Computed values

Q: What does HSE06 with spin–orbit coupling give for p-type carriers in TeS<sub>2</sub>O<sub>8</sub> (C2/m)?
A: The Seebeck coefficient at 900 K (doping 1e+18 per cm³) is 811 μV/K, the Seebeck coefficient at 900 K (doping 1e+19 per cm³) is 612 μV/K, the Seebeck coefficient at 900 K (doping 1e+20 per cm³) is 414 μV/K and the Seebeck coefficient at 900 K (doping 1e+21 per cm³) is 211 μV/K.

Task: estimate the HSE06 with spin–orbit coupling result for electrons in the conduction band of HfTiS<sub>4</sub> (P2/m).
Answer: Seebeck coefficient at 900 K (doping 1e+18 per cm³) -572 μV/K, Seebeck coefficient at 900 K (doping 1e+19 per cm³) -553 μV/K, Seebeck coefficient at 900 K (doping 1e+20 per cm³) -360 μV/K and Seebeck coefficient at 900 K (doping 1e+21 per cm³) -178 μV/K

Task: estimate the HSE06 with spin–orbit coupling result for holes in Ba3MgTa2O9 (P-3m1).
Answer: Seebeck coefficient at 900 K (doping 1e+18 per cm³) 838 μV/K, Seebeck coefficient at 900 K (doping 1e+19 per cm³) 639 μV/K, Seebeck coefficient at 900 K (doping 1e+20 per cm³) 441 μV/K and Seebeck coefficient at 900 K (doping 1e+21 per cm³) 243 μV/K

Q: What does r²SCAN with spin–orbit coupling give for electrons in the conduction band of CaHfSiO<sub>5</sub> (C2/c)?
A: The Seebeck coefficient at 900 K (doping 1e+18 per cm³) is -667 μV/K, the Seebeck coefficient at 900 K (doping 1e+19 per cm³) is -469 μV/K, the Seebeck coefficient at 900 K (doping 1e+20 per cm³) is -278 μV/K and the Seebeck coefficient at 900 K (doping 1e+21 per cm³) is -121 μV/K.

Q: What does HSE06 with spin–orbit coupling give for electrons in the conduction band of diyttrium trisulfide (Pnma)?
A: The Seebeck coefficient at 900 K (doping 1e+18 per cm³) is -538 μV/K, the Seebeck coefficient at 900 K (doping 1e+19 per cm³) is -342 μV/K and the Seebeck coefficient at 900 K (doping 1e+20 per cm³) is -160 μV/K.

Q: What does r²SCAN with spin–orbit coupling give for p-type carriers in Sr<sub>4</sub>SnTe<sub>5</sub> (I4/mmm) (remark: The undoped crystal's own electrons and holes change the coefficient by 10 μV/K or more up to 10¹⁸ per cm³ at 900 K, and the second set's often at heavier doping and lower temperature too. Those values hang on the gap, and on giving electrons and holes the same relaxation time. r2SCAN usually makes a gap too narrow. HSE06 gives these bands a gap of 1.08 eV)?
A: The Seebeck coefficient at 900 K (doping 1e+18 per cm³) is 477 μV/K, the Seebeck coefficient at 900 K (doping 1e+19 per cm³) is 331 μV/K, the Seebeck coefficient at 900 K (doping 1e+20 per cm³) is 164 μV/K and the Seebeck coefficient at 900 K (doping 1e+21 per cm³) is 69 μV/K.

Task: estimate the r²SCAN with spin–orbit coupling result for electrons in the conduction band of AgCd<sub>2</sub>AlO<sub>4</sub> (I-42m) (remark: The undoped crystal's own electrons and holes change the coefficient by 10 μV/K or more up to 10¹⁸ per cm³ at 300 K, up to 10¹⁹ at 600 K and up to 10¹⁹ at 900 K, and the second set's often at heavier doping and lower temperature too. Those values hang on the gap, and on giving electrons and holes the same relaxation time. r2SCAN usually makes a gap too narrow. HSE06 gives these bands a gap of 1.34 eV).
Answer: Seebeck coefficient at 900 K (doping 1e+18 per cm³) -124 μV/K, Seebeck coefficient at 900 K (doping 1e+19 per cm³) -129 μV/K and Seebeck coefficient at 900 K (doping 1e+20 per cm³) -101 μV/K

Q: What does r²SCAN with spin–orbit coupling give for holes in Lu2Ta2O7 (Fd-3m) (remark: The undoped crystal's own electrons and holes change the coefficient by 10 μV/K or more up to 10²⁰ per cm³ at 300 K, up to 10²¹ at 600 K and up to 10²¹ at 900 K, and the second set's often at heavier doping and lower temperature too. Those values hang on the overlap, and on giving electrons and holes the same relaxation time. r2SCAN can close a real gap. HSE06 gives these bands no gap)?
A: The Seebeck coefficient at 900 K (doping 1e+18 per cm³) is 15 μV/K, the Seebeck coefficient at 900 K (doping 1e+19 per cm³) is 15 μV/K, the Seebeck coefficient at 900 K (doping 1e+20 per cm³) is 18 μV/K and the Seebeck coefficient at 900 K (doping 1e+21 per cm³) is 37 μV/K.